Mn_Co substitutional defect at the coincidence-site interface of B20-type CoSi(001) and Ti-terminated TiN(111), solute coverage 1 atom per 1.15 nm², 6:15 coincidence cell, 0° rotation, TiN strained 1.5% and -2.4%
functional: r2SCAN
remark: not checked against measurements; an idealized interface, with no sites tried inside the TiN; r2SCAN probably overstates its magnetism; the host has moments that may be an artifact; the interface was relaxed in a higher electronic state; the conductor would break within itself first
surface segregation energy from a substitutional site in bulk CoSi to the TiN fracture surface (negative if favorable): 1.15 eV